Simulation summary

the WF₆···HN(CH₃)₂ reactant complex on the gas-phase protonolysis pathway to W(N(CH₃)₂)F₅ + HF (singlet spin state) was studied in ωB97X-D3(BJ), where its H-F distance (bond that the reaction forms) equals 2.23 Å and its H-F Mayer bond order (bond that the reaction forms) equals 0.00. Within ωB97X-D3(BJ), the reactant complex of the gas-phase reaction MoOF4 + cyclo[NHSiH2NHSiH2] → MoO(cyclo[NSiH2NHSiH2])F3 + HF (singlet; second reactant: a molecular model of a silazane ring of two Si; surface modeled: silicon nitride) is found to have a H-F distance (bond that the reaction forms) of 2.41 Å and a H-F Mayer bond order (bond that the reaction forms) of 0.00.